Computed values

According to LAK on r2SCAN geometries, a Ga atom (bonded to 4 O; 2.26 Å from the defect) at an O vacancy holding two H (charge 0; as two H on metals; the missing O was bonded to 2 Ga and 1 Zn; nearest metals Ga at 2.0 Å, Zn at 2.0 Å, Ga at 2.3 Å, Ga at 3.2 Å and Ga at 3.2 Å) in amorphous ternary oxide containing gallium and zinc in a mole ratio of 2 to 1 (remark: such values missed their lab check; a learned potential made the glass) has a quadrupole coupling C_Q of ⁷¹Ga of 31.7 MHz.
At the r2SCAN level, a Ga atom (bonded to 4 O; to 5 O without the defect; 2.31 Å from the defect) at an O vacancy holding one H (charge +1; as H on metal; the missing O was bonded to 3 Ga; nearest metals Ga at 1.7 Å, Ga at 2.0 Å, Ga at 2.3 Å, Ga at 3.3 Å and In at 3.5 Å) in amorphous ternary oxide containing indium and gallium in a mole ratio of 1 to 1 (remark: such values missed their lab check; a learned potential made the glass) shows a quadrupole coupling C_Q of ⁷¹Ga of -14.3 MHz and a field-gradient asymmetry η of 0.79.
At the HSE06 on r2SCAN geometries level, a Ga atom (bonded to 4 O at 1.84 to 1.89 Å) in amorphous ternary oxide containing gallium and zinc in a mole ratio of 1 to 5 (defect-free, quenched sample 4) (remark: such values missed their lab check; a learned potential made the glass) shows a quadrupole coupling C_Q of ⁷¹Ga of 11.7 MHz.
According to r2SCAN, a Ga atom (bonded to 4 O at 1.78 to 1.84 Å) in amorphous ternary oxide containing indium and gallium in a mole ratio of 1 to 2 (defect-free, quenched sample 7) (remark: such values missed their lab check; a learned potential made the glass) has a quadrupole coupling C_Q of ⁷¹Ga of 9.9 MHz and a field-gradient asymmetry η of 0.54.
At the HSE06 on r2SCAN geometries level, a Ga atom (bonded to 4 O; to 5 O without the defect; 2.34 Å from the defect) at an O vacancy with one H 2.8 Å away (charge -1; as H on metal; the missing O was bonded to 3 Ga; the metals nearest to the vacant site are Ga at 1.5 Å, Ga at 1.6 Å, Ga at 2.3 Å, Ga at 2.9 Å and Ga at 3.1 Å) in amorphous ternary oxide containing gallium and zinc in a mole ratio of 5 to 1 (remark: such values missed their lab check; a learned potential made the glass; metals trap two of the electrons) shows a quadrupole coupling C_Q of ⁷¹Ga of 24.8 MHz.
According to LAK on r2SCAN geometries, a Ga atom (bonded to 5 O; 3.30 Å from the defect) at interstitial H (charge -1; as a hydroxyl; nearest metals Zn at 2.3 Å, Zn at 2.5 Å, Zn at 2.5 Å, Zn at 2.6 Å and Zn at 2.9 Å) in amorphous multicomponent oxide with In, Ga and Zn cations in a mole ratio of 1:1:4 (remark: such values missed their lab check; a learned potential made the glass; metals trap two of the electrons, and in HSE06 such forms are almost never as stable as charge +1; includes a lasting rearrangement of the glass) has a quadrupole coupling C_Q of ⁷¹Ga of 18.0 MHz.
At the HSE06 on r2SCAN geometries level, a Ga atom (bonded to 4 O; 3.40 Å from the defect) at an O vacancy with one H 2.2 Å away (charge -1; as H on metal; the missing O was bonded to 1 Ga and 3 Zn; the metals nearest to the vacant site are Ga at 1.5 Å, Zn at 1.7 Å, Zn at 1.8 Å, Zn at 2.0 Å and Ga at 3.3 Å) in amorphous Ga-Zn oxide (Ga:Zn = 1:1) (remark: such values missed their lab check; a learned potential made the glass; metals trap two of the electrons) shows a quadrupole coupling C_Q of ⁷¹Ga of -19.3 MHz.
At the HSE06 on r2SCAN geometries level, a Ga atom (bonded to 5 O; 3.60 Å from the defect) at an O vacancy holding one H (charge -1; as H on metal; the missing O was bonded to 3 Ga; nearest metals Ga at 1.6 Å, Ga at 1.8 Å, Ga at 2.5 Å, Ga at 3.4 Å and Ga at 3.6 Å) in amorphous In-Ga oxide (In:Ga = 1:5) (remark: such values missed their lab check; a learned potential made the glass; metals trap two of the electrons, and in HSE06 such forms are almost never as stable as charge +1) shows a quadrupole coupling C_Q of ⁷¹Ga of -17.3 MHz.